Calculated properties

Q: What does binary-encounter-Bethe (BEB) theory on Hartree-Fock orbitals with an ωB97M-V threshold give for gaseous Ir(SiH3)(CO) (name: carbonyl(silyl)iridium) (remark: not checked against measurements; Hartree-Fock's electronic state may differ from DFT's)?
A: The electron-impact ionization rate coefficient (Maxwellian electrons, kT = 2 eV) is 6.1e-16 m³/s, the electron-impact ionization rate coefficient (Maxwellian electrons, kT = 3 eV) is 4.1e-15 m³/s, the electron-impact ionization rate coefficient (Maxwellian electrons, kT = 5 eV) is 2.3e-14 m³/s and the electron-impact ionization rate coefficient (Maxwellian electrons, kT = 10 eV) is 1e-13 m³/s.